First-principles data

Calculations on the (11-20) face of corundum-type Ti2O3 (space group R-3c) with DFT-r2SCAN yield a workfunction of 3.74 eV. Experiment gives Ti2O3 (R-3c) a work function of 3.9 eV (single crystal, (10-12) face, UHV cleaved).